First-principles data

MACE-MPA-0 (machine-learned potential) run on zinc-blende HgSe (F-43m), neutral Hg-on-Se antisite, 32-atom cell, Hg-rich finished: defect formation enthalpy ΔHf = 0.97 eV
MACE-MPA-0 (machine-learned potential) run on Na2PtO2 (Immm, no. 71), neutral Na antisite on the Pt site, 35-atom supercell at -1.2% equibiaxial strain parallel to (001), pure elements as reservoirs finished: defect formation enthalpy ΔHf = -1.10 eV
r2SCAN meta-GGA run on Co3NiFe4 (Im-3m), neutral Fe-on-Ni antisite, 32-atom cell, from the pure elements (remark: doubtful: it includes the strain energy of another functional's geometry) finished: defect formation enthalpy ΔHf = -0.39 eV
PET-MAD-S 1.6+D3(BJ) (machine-learned potential) run on Bi3SbTe6, neutral Te vacancy (site 1 of 6) in a sheet, 20-atom cell, from the pure elements finished: defect formation enthalpy ΔHf = 1.53 eV
DFT (PBE) run on Zn3SSe2 (P3m1, no. 156), neutral Se antisite on the S site, pure-element reservoirs, 24-atom supercell finished: defect formation enthalpy ΔHf = 0.15 eV
DFT (PBE) run on Hf2ZrW3N6 (P-6, no. 174), neutral W vacancy (6-fold site), pure-element reservoirs, 36-atom supercell (remark: doubtful: it includes the strain energy of another functional's geometry) finished: defect formation enthalpy ΔHf = 2.04 eV
PET-OMat-S (machine-learned potential) run on Zn2PBr (R3m, no. 160), neutral Zn vacancy (3-fold site), pure-element reservoirs, 28-atom supercell finished: defect formation enthalpy ΔHf = 2.81 eV
PET-OMat-S (machine-learned potential) run on Ga6P3As2Sb (P3m1, no. 156), neutral Ga antisite on the P site (site 2 of 3), pure-element reservoirs, 36-atom supercell finished: defect formation enthalpy ΔHf = 1.79 eV
DFT (PBE) run on RuCoNi2Si8 (P4/mmm, no. 123), neutral Ni vacancy, pure-element reservoirs, 24-atom supercell finished: defect formation enthalpy ΔHf = 2.16 eV
RPBE run on LiCrSSe (R3m, no. 160), neutral S antisite on the Se site, pure-element reservoirs, 28-atom supercell (remark: doubtful: it includes the strain energy of another functional's geometry) finished: defect formation enthalpy ΔHf = -0.39 eV
MACE-MPA-0+D3(BJ) (machine-learned potential) run on InGa2As3 (P3m1, no. 156), neutral Ga vacancy (site 1 of 4), pure-element reservoirs, 36-atom supercell finished: defect formation enthalpy ΔHf = 2.78 eV
DFT (PBEsol) run on CuAu-I ordered InGaAs2 (P-4m2, no. 115), neutral In vacancy, pure-element reservoirs, 32-atom supercell (remark: doubtful) finished: defect formation enthalpy ΔHf = 3.12 eV